formula; space group; case; functional; remark; result
the reaction CH* + O* → OH* + C* on Mo(321); -; -; rev-vdW-DF2; this method missed its lab check; ΔE‡ from the separately adsorbed reactants 1.28 eV
amorphous SiOCN (hydrogen content 11 at.%, cell composition Si₄₀O₄₀N₁₈C₁₀H₁₄); -; reaction Si-O + H2O → Si-OH + H-O of one molecule with one Si-O bond, for cleavage of one typical 1.63 Å bond between the Si under attack (bound to 2 O, 1 N, 1 C) and the departing O (bound to 2 Si, bond angle 126°); rev-vdW-DF2 on r2SCAN+rVV10 geometries; "not checked against measurements; the glass is a bond-switching model"; relative energy ΔE of the reactant complex (free gas + empty glass = 0) -0.73 eV
interstitial O at the coincidence interface of B20 CoSi(001) with Ru(0001); -; one solute atom per 0.96 nm², matched at 5:15 surface cells, rotated by 11.6°, Ru strained by 2.5% and -1.4%; RPBE; "not checked against measurements; an idealized interface, with no sites tried inside the Ru; the interface was relaxed in a higher electronic state"; interstitial segregation energy from bulk CoSi at the lowest-energy segregation site (negative if exothermic) -1.80 eV
underdense amorphous InGaZnO₄ of density 5.24 g/cm³; -; "In atom (bonded to 5 O; 2.64 Å from the defect) at interstitial H (charge +1; as a hydroxyl; nearest metals In at 2.6 Å, Zn at 2.7 Å, Zn at 2.7 Å, Zn at 2.7 Å and Ga at 3.3 Å)"; DFT (r2SCAN); "not checked against measurements; a learned potential made the glass; without the cell's charged background, about 0.2 eV higher per unit of positive charge; with the core hole its sign may differ"; "initial-state indium 1s core-electron binding energy minus its mean value in the film without defects 0.63 eV; initial-state indium 1s core-electron binding energy minus that of the same atom without the defect 0.31 eV"
gaseous AlH(NEtMe2); -; name: (ethyldimethylamine)hydridoaluminium; ωB97X-D3(BJ); -; zero-point vibrational energy (ZPVE) 4.301 eV
zinc-blende Si₀.₅Ge₀.₅; -; O interstitial defect complexed with a H interstitial defect, an ordered alloy, charge -1, Cs symmetry, local vibrational mode: the 3rd highest of 8, shared by the defect's O and H; DFT (r2SCAN); -; "harmonic frequency 894 cm⁻¹; harmonic frequency calculated in the 64-atom host supercell with one k-point 894 cm⁻¹; harmonic vibrational frequency with ¹⁸O substituted for ¹⁶O at the defect O atom 867 cm⁻¹; harmonic frequency with one ²⁸Si atom 1.60 Å from the defect's H replaced by ³⁰Si 887 cm⁻¹"
Pd; Fm-3m; in tension along [110], other stresses relaxed; DFT (r2SCAN); "a lower, probably false magnetic state was set aside; run without spin, though a magnetic state lies lower at the highest stress"; strain energy at 12.5% tensile strain 30.7 meV atom⁻¹
Ni(cyclo[CCHCHCHCH])Cp adsorbed on Al/Ni-terminated NiAl(110); -; -; rev-vdW-DF2; this method missed its lab check; formation energy referenced to solid Ni and gas-phase CH₄ and H₂ 11.06 eV